Simulation summary

Formula; System; Theory; Remark; Bader charge of O (ground state) [e]; Bader charge of O (with the core hole, counting its charge) [e]
α-cristobalite SiO2(101) with 4.9 single silanols per nm²; "surface O atom (bonded to Si, and to Ta of the adsorbate; level with the adsorbate-free surface's top heavy atom) beside the adsorbed product of the step O-Ta(NMe2)4* + H → O-Ta(NMe2)3* + HNMe2 (earlier: Ta(NMe2)5 binds at O-H and loses NMe2 as HNMe2), coverage 0.61 per nm²"; r²SCAN on r²SCAN+rVV10 geometries; the product may have lower forms; -1.46; -0.84